DFT results

MgGe3Se6 in R3
functional: the study of doping limits (r²SCAN+rVV10, against HSE06's band edges)
p-type doping limit above the valence-band top: 0.65 eV
n-type doping limit below the conduction-band bottom: -0.47 eV